First-principles data

We ran PBEsol+D3 on F_i^0 in Al1 In1 O3 in R32 (40-atom cell, chemical potentials of the pure elements) (remark: doubtful: it includes the strain energy of another functional's geometry) and found that its defect formation enthalpy ΔHf is 0.36 eV.